First-principles data

* Au<sub>3</sub>Ag<sub>3</sub>Al<sub>2</sub> (P-62m, hexagonal), (10-10) surface, 12.5 Å slab: HSE06 work function φ 4.56 eV
* Pd2In (Pnma), (100) surface, 8.4 Å film: r2SCAN work function φ 4.28 eV
* LiTaCoGa (F-43m, cubic), (110) surface, 10.3 Å slab: mBEEF work function φ 3.51 eV
* Mg<sub>2</sub>Rh, slab model of the (110) surface, thickness ≈ 11 Å, In substituted for the outermost Mg: r2SCAN work function φ 4.45 eV
* Sc<sub>3</sub>HfSn<sub>2</sub>C<sub>2</sub> (P3m1, trigonal), (11-20) surface, 8.3 Å slab: r2SCAN work function φ 3.32 eV
* LaCo<sub>2</sub>AsN (Cmcm, orthorhombic), (100) surface, 7.5 Å slab: PBEsol work function φ 3.80 eV
* ScIn<sub>2</sub>N<sub>3</sub> (P-3m1, trigonal), (10-10) surface, 11.3 Å slab: r2SCAN work function φ 5.13 eV
* YSc<sub>2</sub>Te<sub>4</sub>, slab model of the (001) surface, slab thickness of about 13 Å, surface indexed in the ordered cell: HSE12s work function φ 4.72 eV
* PtNi3Al4 (I4/mmm), (100) surface, 8.2 Å film: PBEsol work function φ 4.80 eV
* AuCu<sub>2</sub>Sn<sub>3</sub> (R-3, rhombohedral), (11-20) surface, 10.9 Å slab: optB88-vdW work function φ 4.32 eV
* Sc<sub>3</sub>SeS<sub>2</sub> (Immm, orthorhombic), (100) surface, 5.5 Å slab: r2SCAN+SOC work function φ 2.82 eV
* CaMn2Sb2 (P-3m1), (11-20) surface, 4.2 Å film: PBEsol (remark: not the ground state) work function φ 3.99 eV
* HfSnPtSe6, V substituting for Sn in a sheet, 1 in 4: PBEsol work function φ 5.47 eV
* V<sub>2</sub>Sn (I4/mmm, tetragonal), (101) surface, 9.1 Å slab: LDA (remark: doubtful: the result may owe much to the strain of another method's geometry) work function φ 3.67 eV
* Pd<sub>3</sub>AuSb<sub>8</sub> (R-3, rhombohedral), (0001) surface, 11.3 Å slab: r2SCAN+SOC work function φ 4.44 eV
* Y<sub>3</sub>RhIn<sub>2</sub>Al<sub>3</sub> (P-62m, hexagonal), (10-10) surface, 6.2 Å slab: r2SCAN work function φ 3.36 eV
* Fe5Pt4Ni (Pmmm), (110) surface, 8.6 Å film: r2SCAN work function φ 4.95 eV
* TiTaCN (R3m, rhombohedral), (11-20) surface, 6.1 Å slab: BEEF-vdW work function φ 4.05 eV
* MnPt<sub>3</sub> (P6<sub>3</sub>/mmc, hexagonal), (0001) surface, 4.5 Å slab: PBEsol work function φ 5.31 eV
* MnFeGe (Pnma, orthorhombic), (100) surface, 12.8 Å slab: HSE06 work function φ 3.42 eV
* Y3AgZn2 (P4/mmm), (101) surface, 13.4 Å film: HSE06 work function φ 3.37 eV
* NbWMo3 (I4mm), (110) surface, 6.7 Å film: PBEsol work function φ 4.73 eV
* CoAgCu<sub>4</sub> (P4mm, tetragonal), (110) surface, 5.5 Å slab: HISS work function φ 4.32 eV
* La<sub>3</sub>Pt<sub>3</sub>P<sub>2</sub> (Cmcm, orthorhombic), (010) surface, 11.0 Å slab: PBEsol work function φ 3.30 eV
* Nb<sub>8</sub>V<sub>2</sub>Mo, slab model of the (100) surface, ca. 8 Å thick, in the ordered crystal's own setting, outermost V sites occupied by W: optB88-vdW work function φ 4.41 eV
* PbSnSe2 (R3m), sheet, 3 layers: HISS (remark: doubtful) work function φ 5.83 eV
* Ir<sub>4</sub>Rh<sub>5</sub> (I4/mmm, tetragonal), (100) surface, 8.1 Å slab: HSE06 work function φ 4.36 eV
* Sn<sub>2</sub>HgBi<sub>2</sub> (P-1, triclinic), (100) surface, 8.8 Å slab: HSE12 work function φ 4.33 eV
* TiPd<sub>2</sub> (I4/mmm, tetragonal), (001) surface, 8.6 Å slab: BEEF-vdW work function φ 4.89 eV
* ReMo$_4$S$_8$Se$_2$ (#8), nanosheet, number of layers: 1: TASK work function φ 3.95 eV
* CuSe<sub>2</sub>, slab model of the (10-10) surface, thickness ≈ 10 Å, Te substituted for the outermost Se: r2SCAN work function φ 4.78 eV
* Co3PtNi2, (001) film, about 10 Å thick: r2SCAN work function φ 4.64 eV